Simulation summary

Li2MgH4 [Pbam]
functional: r²SCAN
EFG Vzz (Li): 0.056 ×10²¹ V/m²
quadrupole asymmetry parameter for lithium: 0.13
magnitude of e²qQ/h at the Li site: 0.054 MHz
highest zero-field quadrupole resonance frequency of the Li nuclei: 0.027 MHz
EFG Vzz (Mg): 0.75 ×10²¹ V/m²
quadrupole asymmetry parameter for magnesium: 0.35